Computed values

Task: estimate the rev-vdW-DF2 result for an ordered monolayer of the phosphonic acid C8H19O3P (R-PO(OH)2 → RPO3H* + ½ H2, R = octyl) on bare ZrN(100) (3.82 molecules per nm², 2 per cell) (remark: this kind of calculation missed its lab check; such changes were mostly too negative).
Answer: work function change upon coating 0.26 eV